Within LDA, AsPSe$_3$ [C2/m, No. 12] (remark: doubtful: it includes the strain energy of another functional's geometry) is found to have an energy of formation of 0.0 eV per atom.
Within r²SCAN+D3(BJ), the (110) surface plane of calcium indium nitride CaInN [P4/nmm, No. 129] (10.2 Å thick layer) is found to have a surface energy of 0.7 J/m².
Ge substituting for N in CaMg2N2 [P-3m1] (1 in 18) was studied in PBEsol, where its net spin moment of the cell equals 0.999 μB and its largest spin moment on one atom equals 0.250 μB.
Within optB88-vdW, V2Mo7 [P-3m1] is found to have a density of states within about 0.4 eV of the Fermi level of 0.611 states/eV per atom.